Computed values

At the OFR2 level, ZnTi3N2 in #194 (remark: doubtful: it includes the strain energy of another functional's geometry) shows a formation energy of -1.43 eV/atom.
According to HSE06+D3(BJ), COSe in #160 has a formation energy of -0.28 eV/atom.
At the r2SCAN+D3(BJ) level, Ti5Ru6W in #65 shows a formation energy of -0.67 eV/atom.
According to DFT (LDA), NiCo3Nb2Si4 in #115 has a formation energy of -0.66 eV/atom.